DFT results

Compound & Case & Functional & Remark & Reverse activation barrier from the separately adsorbed products [eV] \\
\hline
surface reaction SiH4(ads) + Cl(ads) → SiH3(ads) + HCl(ads) on Mo(110) bearing 8.9 preadsorbed Cl per nm² & in-plane cell area 1.12 nm² & RPBE//rev-vdW-DF2 & the layer rearranges into a higher form than its reference, and a lower one may exist; a lower path, on which other bonds change too, may exist; only an estimate, as no saddle converged & 1.72 \\